Computed values

DFT (r2SCAN) gives hydrogen interstitial close to the amorphous Al2O3/amorphous SiO2 interface (distance to interface 2 = 3.6 Å, in a-SiO2, CN(O) = 1 at q = +1, CN(Si) = 1 at q = -1) (remark: one site in one model; the same calculation in HSE06 missed its lab check) a (+1/-1) charge transition level above the a-Al2O3 VBM of 3.18 eV.